compound, symmetry, case, theory, remark, result
BaPtAl2, R3m, -, rMS-RPBEl, -, N(E) within ~0.2 eV of E_F 0.733 states/eV per atom; mean carrier speed at the Fermi energy 3.431 10⁵ m/s
TiNbMo2, Fm-3m, -, DFT (r2SCAN), -, N(E) within ~0.2 eV of E_F 1.137 states/eV per atom; mean carrier speed at the Fermi energy 5.044 10⁵ m/s
hcp Al, P6_3/mmc, "(10-11) facet, film 15.3 angstroms in thickness", DFT (r2SCAN), -, N(E) within ~0.2 eV of E_F 0.368 states/eV per atom
HfSnS2, R-3m, -, TM, -, N(E) within ~0.2 eV of E_F 0.466 states/eV per atom; mean carrier speed at the Fermi energy 6.616 10⁵ m/s
Co2CuSn4, R-3m, "(10-11) facet, film 7.0 angstroms in thickness", DFT-PBEsol, -, N(E) within ~0.2 eV of E_F 0.743 states/eV per atom
Ta2W2Mo, R-3m, "(0001) facet, film 13.7 angstroms in thickness", DFT (LDA), -, N(E) within ~0.2 eV of E_F 0.789 states/eV per atom
CrB-type VB, -, -, SCAN+rVV10, -, N(E) within ~0.2 eV of E_F 0.279 states/eV per atom; mean carrier speed at the Fermi energy 4.130 10⁵ m/s
Sc6Zn5Sn, Cmmm, "(010) facet, film 7.1 angstroms in thickness", hybrid DFT (HSE06), -, N(E) within ~0.2 eV of E_F 0.688 states/eV per atom
Au5Zn4Ge, P4/mmm, "(101) facet, film 9.4 angstroms in thickness", hybrid DFT (HSE06), -, N(E) within ~0.2 eV of E_F 0.310 states/eV per atom
V6Mo, C2/m, "(100) facet, film 4.4 angstroms in thickness", DFT-PBEsol, -, N(E) within ~0.2 eV of E_F 1.211 states/eV per atom
CoPt2Al4, R-3m, "(0001) facet, film 20.3 angstroms in thickness", OFR2, "doubtful: the average over energy may be far from the value at the Fermi level itself, and can even change the other way", N(E) within ~0.2 eV of E_F 0.165 states/eV per atom
TiTaMoCo, F-43m, "(110) facet, film 6.5 angstroms in thickness", DFT-PBEsol, doubtful, N(E) within ~0.2 eV of E_F 1.093 states/eV per atom
TaNb2Mo3, Amm2, -, MS-B86bl, -, N(E) within ~0.2 eV of E_F 0.653 states/eV per atom
CeCuOTe, P4/nmm, "(101) facet, film 11.1 angstroms in thickness", DFT-PBEsol, -, N(E) within ~0.2 eV of E_F 1.652 states/eV per atom; spin polarization around the Fermi energy 97.60 %; maximum local spin moment 0.844 μ_B
Y4Ga2O, I4/mmm, "(100) facet, film 4.5 angstroms in thickness", BEEF-vdW, -, N(E) within ~0.2 eV of E_F 0.600 states/eV per atom
La5P4As, -, "(001)-oriented film, ~11 Å thick ({110} of the parent cubic lattice)", hybrid DFT (HSE06), -, N(E) within ~0.2 eV of E_F 0.194 states/eV per atom
HfGe, Cmcm, -, DFT (r2SCAN), -, N(E) within ~0.2 eV of E_F 0.325 states/eV per atom; mean carrier speed at the Fermi energy 4.625 10⁵ m/s
RhPt3, R-3m, "(10-10) surface, 7.9 Å film", hybrid DFT (HSE06), -, N(E) within ~0.2 eV of E_F 1.039 states/eV per atom
ScAgZn2, Fm-3m, "(110) surface, 9.0 Å film", DFT (r2SCAN), -, N(E) within ~0.2 eV of E_F 0.373 states/eV per atom
ZrWO4, I4_1/amd, "(110) facet, film 5.2 angstroms in thickness", r2SCAN+rVV10, -, N(E) within ~0.2 eV of E_F 0.212 states/eV per atom
ScIrGa, Pnma, "(100) facet, film 9.5 angstroms in thickness", DFT (LDA), -, N(E) within ~0.2 eV of E_F 0.654 states/eV per atom
MnCo4Ni8, C2/m, "(100) facet, film 7.8 angstroms in thickness", DFT-PBEsol, -, N(E) within ~0.2 eV of E_F 1.378 states/eV per atom; spin polarization around the Fermi energy -56.94 %; maximum local spin moment 2.976 μ_B
NbMo3, Fm-3m, "(110) surface, 6.7 Å film", HSE12s, -, N(E) within ~0.2 eV of E_F 0.931 states/eV per atom
Ni3Ge, I4/mmm, "(100) surface, 3.6 Å film", WC, doubtful, N(E) within ~0.2 eV of E_F 1.179 states/eV per atom
Co4Cu, R-3m, -, DFT-PBEsol, -, N(E) within ~0.2 eV of E_F 0.914 states/eV per atom; spin polarization around the Fermi energy -64.61 %; maximum local spin moment 1.645 μ_B
Mg4Au3In, R-3m, -, vdW-DF-C09, -, N(E) within ~0.2 eV of E_F 0.277 states/eV per atom
BaHg2, Imma, "(110) surface, 10.8 Å film", r2SCAN+D3(BJ)+SOC, -, N(E) within ~0.2 eV of E_F 0.701 states/eV per atom
MnAlSi, P4/nmm, "(001) facet, film 22.8 angstroms in thickness", hybrid DFT (HSE06), -, N(E) within ~0.2 eV of E_F 0.287 states/eV per atom; spin polarization around the Fermi energy 7.99 %; maximum local spin moment 3.328 μ_B
PtPdNi2, -, "(11-20)-oriented film, ≈8 Å thick, Pd → Zn substitution at the outermost Pd sites", hybrid DFT (HSE06), -, N(E) within ~0.2 eV of E_F 0.310 states/eV per atom; spin polarization around the Fermi energy -33.22 %; maximum local spin moment 1.202 μ_B
CaSc4Pd5, -, "(110) film, about 9 Å thick (on the ordered crystal's own axes), with Ba for the outermost Ca", HSE12s, -, N(E) within ~0.2 eV of E_F 0.552 states/eV per atom
Ag4Al3, C2/m, -, optB86b-vdW, -, N(E) within ~0.2 eV of E_F 0.294 states/eV per atom
Sr2Ni3, Immm, "(100) facet, film 8.4 angstroms in thickness", DFT-PBEsol, -, N(E) within ~0.2 eV of E_F 1.184 states/eV per atom